Simulation summary

We ran r2SCAN meta-GGA on Ag3Au2 (P-1) and found that its crystallographic density Dx is 13.73 g cm⁻³, its formation energy with respect to competing phases is 1 meV/atom, its cohesion energy is 3.16 eV atom⁻¹ and its density of states at the Fermi level is 0.25 per eV per atom.

We ran r2SCAN+rVV10 on HgSnSe (Cmme) and found that its crystallographic density Dx is 8.30 g cm⁻³, its formation energy with respect to competing phases is 43 meV/atom, its cohesion energy is 2.58 eV atom⁻¹ and its density of states at the Fermi level is 0.13 per eV per atom.

When Ge3As2P (C2/m) is calculated with r2SCAN meta-GGA, the crystallographic density Dx is 4.57 g cm⁻³, the formation energy with respect to competing phases is 1 meV/atom and the cohesion energy is 3.51 eV atom⁻¹.

When Al7Pt4Ca3 (C2/m) is calculated with r2SCAN meta-GGA, the crystallographic density Dx is 7.02 g cm⁻³, the formation energy with respect to competing phases is 48 meV/atom, the cohesion energy is 4.80 eV atom⁻¹ and the density of states at the Fermi level is 0.36 per eV per atom.

When SbTeSe4 (P-1) is calculated with r2SCAN+rVV10, the crystallographic density Dx is 4.82 g cm⁻³, the formation energy with respect to competing phases is 141 meV/atom and the cohesion energy is 2.67 eV atom⁻¹.

When LaMgNi2Ge2 (P-3m1) is calculated with r2SCAN meta-GGA, the crystallographic density Dx is 6.69 g cm⁻³, the formation energy with respect to competing phases is 14 meV/atom, the cohesion energy is 4.39 eV atom⁻¹ and the density of states at the Fermi level is 0.63 per eV per atom.

When RhNi2Mo (Pmm2) is calculated with r2SCAN meta-GGA, the crystallographic density Dx is 10.50 g cm⁻³, the formation energy with respect to competing phases is 32 meV/atom, the cohesion energy is 5.20 eV atom⁻¹ and the density of states at the Fermi level is 0.69 per eV per atom.

We ran r2SCAN meta-GGA on RbSb2Se4 (P-1) and found that its crystallographic density Dx is 4.83 g cm⁻³, its formation energy with respect to competing phases is -8 meV/atom and its cohesion energy is 2.87 eV atom⁻¹.